Calculated properties

* RbNa$_{2}$Bi (Pmmn): OFR2 (remark: doubtful: it includes the strain energy of another functional's geometry) formation energy per atom -0.4 eV atom⁻¹
* Mo5Ge3C (P63/mcm), Si substituting for C, 1 in 4: r2SCAN+SOC density of electronic states g(E) within roughly 0.4 eV on either side of the Fermi level 0.752 states/eV per atom
* Ag$_{5}$PdAl (P1): r²SCAN theoretical energy gap 0.0 eV
* CaSe$_{2}$O$_{5}$ (001) surface (C2/c), 8.0 Å film: HSE06 IP 7.2 eV
* Ca$_{3}$Sc$_{3}$ZnS$_{8}$ (R-3m): HSE06 density of electronic states g(E) within roughly 0.4 eV on either side of the Fermi level 0.224 states/eV per atom
* Ca$_{2}$Pt$_{4}$Zn$_{3}$Ga (P-4m2), Ga$_\text{Pt}$ (q = 0) (site 1 of 3), 30-atom cell: N12 density of electronic states g(E) within roughly 0.4 eV on either side of the Fermi level 0.386 states/eV per atom
* RuRh$_{4}$Pt$_{7}$ (P-3m1), Cu$_\text{Pt}$ (site 1 of 4), 14.3% Cu: HSE06 density of electronic states g(E) within roughly 0.4 eV on either side of the Fermi level 1.038 states/eV per atom
* Ir$_{3}$Se$_{2}$Te$_{4}$ (110) surface (C2/m), 11.6 Å film: LDA (remark: doubtful: it includes the strain energy of another functional's geometry) specific surface energy 1.5 J/m2
* AuSbS$_{2}$ (P-1), V$_\text{S}$ (q = 0) (2-fold site), 32-atom cell: HSE12s theoretical max. energy gap near E$_{F}$ 1.510 eV, theoretical energy of the lowest unoccupied state relative to the highest occupied state 1.510 eV
* Fe2Ga2S5, Al substituting for Fe in a sheet, 1 in 8: HSE06 (remark: not the ground state) DOS spin polarization near E$_{F}$ -74.01 %, total spin magnetic moment of the cell 27 Bohr magnetons, largest on-site spin moment 3.626 Bohr magnetons
* hcp Ag (P63/mmc), (10-11) surface, 6.6 Å film: HSE06 density of electronic states g(E) within roughly 0.2 eV on either side of the Fermi level 0.243 states/eV per atom
* CoNi$_{2}$Cu$_{2}$Al$_{5}$ (110) surface (P4mm), 8.2 Å film: optPBE-vdW (remark: doubtful) work function φ 4.8 eV
* Hg$_{2}$SnSiAs$_{4}$ (I-4): HSE06 theoretical energy gap 0.0 eV
* BaPtSi$_{3}$ (I4mm): MS-PBEl density of electronic states g(E) within roughly 0.4 eV on either side of the Fermi level 0.319 states/eV per atom
* SnSi$_{6}$C (010) surface (Cm), 7.3 Å film: TPSS E$_{vac}$ − E$_{CBM}$ 4.5 eV
* Sr$_{2}$RuGa$_{3}$ (10-10) surface (P6$_{3}$/mmc), 9.9 Å film: GGA-PBEsol density of electronic states g(E) within roughly 0.2 eV on either side of the Fermi level 0.610 states/eV per atom
* CuIn$_{4}$ (001) surface (P4/nbm), 11.5 Å film: HSE06 density of electronic states g(E) within roughly 0.2 eV on either side of the Fermi level 0.421 states/eV per atom
* B2 CaPd (110) surface, 14.7 Å film: r²SCAN density of electronic states g(E) within roughly 0.2 eV on either side of the Fermi level 0.358 states/eV per atom
* Ru$_{2}$CuAl$_{6}$ (100) surface (C2/m), 4.2 Å film: GGA-PBEsol density of electronic states g(E) within roughly 0.2 eV on either side of the Fermi level 0.514 states/eV per atom
* CdAlSbS (11-20) surface (R3m), 10.6 Å film: r²SCAN specific surface energy 0.5 J/m2
* Ti8Ir2Ga (C2/m), (110) surface, 8.2 Å film: r²SCAN specific surface energy 2.1 J/m2
* ZnSb$_{2}$ (001) surface (P4$_{3}$2$_{1}$2), 10.5 Å film: HSE06 average nearest-neighbor distance 2.639 Å, height difference between the highest and lowest nuclei in the film 8.933 Å, shortest nearest-neighbor distance 2.623 Å
* Pd$_{8}$Si$_{2}$S (P-1): BLYP density of electronic states g(E) within roughly 0.4 eV on either side of the Fermi level 0.408 states/eV per atom
* CaLa$_{2}$P, film with its surfaces parallel to the (11-20) planes, about 8 Å thick (on the ordered crystal's own axes), with Sr for the outermost Ca: GGA-PBEsol work function φ 2.7 eV